Simulation summary

cleavage of the Pt(CO)₂–Br bond in gas-phase PtBr(CO)₂ by PBE0-D3(BJ)//ωB97X-D3(BJ) (remark: not checked against measurements) -> bond dissociation energy D_0 1.73 eV
La-doped wurtzite Al₀.₈₃Sc₀.₁₇N with La on 16.7% of cation sites, stress-free, one quasi-random Al32Sc8La8N48 cell, uniform polarization reversal through the layered hexagonal structure by LDA (remark: the same calculation in r2SCAN+rVV10 missed its lab check; real films switch at far lower fields) -> intrinsic Ec from the steepest slope of the path (forward) 19.4 MV/cm, theoretical intrinsic coercivity from the steepest slope of the polarization-reversal path, backward 29.2 MV/cm
Si2N2O [Cmc21], F on O's site next to a vacancy of Si, charge -1, spin 1, about C1 symmetry, nucleus: N with 2 Si at 1.68 to 1.69 Å, with the most spin by DD-PBE0 on HSE06 geometries -> ¹⁴N isotropic hyperfine coupling constant 26.0 MHz, axial part b of the ¹⁴N hyperfine interaction (A∥ = a_iso + 2b) 19.0 MHz, e²Qq/h (¹⁴N) 5.49 MHz, ∫(ρ↑ − ρ↓) dV over the atom's Voronoi cell 0.816 electrons
amorphous In-Ga-Zn-O (In:Ga:Zn = 1:1:2), O atom (neighbours Ga at 1.91 Å (which has 4 O), Zn at 1.98 Å (4 O), Zn at 2.11 Å (4 O), In at 2.45 Å (6 O), Zn at 2.45 Å (4 O)), defect-free, quenched sample 3, rearranged to a lower form, 1 eV broadening, energy scale calibrated to ZnO's measured peak by LAK with a full core hole on r²SCAN geometries (remark: not checked against measurements; a learned potential made the glass) -> O K-edge XAS peak cross-section (1st of 3 peaks) 1.03 Mb, O K-edge XANES peak height (absolute cross section, 2nd of 3 peaks) 1.00 Mb, photoabsorption cross-section σ at the 3rd of 3 O K-edge peaks 0.34 Mb
Be-doped, O-deficient anatase TiO₂ (1 Be_Ti + 1 V_O in 12 f.u.), lowest arrangement found, stress-free, space group Cm, the ideal anatase cell's axes a ≤ b, single domain at 0 K and fixed strain by PBEsol (remark: the same calculation in r2SCAN+rVV10 missed its lab check) -> average static dielectric constant 37.8, static relative permittivity along the a axis 49.3, b-axis static dielectric constant 39.5, static relative permittivity along the c axis 24.8
[In(C₂H₈N₂)(H₂O)₄]³⁺(aq), octahedral, singlet, ligand bound by 2 amine N; ligand, in any protonation state: ethylenediamine by B3LYP-D4/C-PCM with 12 explicit outer waters -> ⟨r(In–N_amine)⟩ 2.256 angstrom, ⟨r(In–OH2)⟩ 2.223 angstrom, number of H-bonds donated to outer-shell waters 11, hydrogen-bond number NHB (donor: outer waters, acceptor: solute) 3
a-SiO₂ (4.1 OH/nm²), reaction O-[C4H12NSi]* + HfCp2Cl2 → O-Hf(C5H5)2Cl* + [C4H12NSi]Cl (HfCp2Cl2 = dichlorobis(cyclopentadienyl)hafnium) at a full inhibitor layer of bis(dimethylamino)dimethylsilane (bound by SiMe2(NMe2)2 + H* → SiC4H12N* + C2H7N; 2.1 per nm²), 1.45 nm² cell by r²SCAN+rVV10 (remark: not checked against measurements; a higher saddle may lie on the way; one patch of a glass that a learned potential made; the slab has a lower form) -> apparent activation energy relative to the separated reactants 2.39 eV, reaction barrier from the adsorbed state 3.25 eV
otherwise H-covered Si(001)-2×1, reaction AsH3(g) → AsH2* + H* (dissociative adsorption) at the two atoms of one dimer (bare Ge and bare Ge), 2.36 nm² cell by transition-state theory on ωB97M-V//r²SCAN+rVV10 with a CCSD(T) cluster correction (remark: r2SCAN+rVV10 missed its lab check on barriers) -> log rate (base 10, s⁻¹ per free site) with the gas at 1 Torr as the initial state, at 400 °C 2.2, log rate (base 10, s⁻¹ per free site) with the gas at 1 Torr as the initial state, at 600 °C 2.3, log rate (base 10, s⁻¹ per free site) with the gas at 1 Torr as the initial state, at 800 °C 2.4, log rate (base 10, s⁻¹ per free site) with the gas at 1 Torr as the initial state, at 1000 °C 2.5, log₁₀ of the first-order rate constant for reaction from the adsorbed state, in s⁻¹, at 400 °C 7.2, log₁₀ of the first-order rate constant for reaction from the adsorbed state, in s⁻¹, at 600 °C 8.3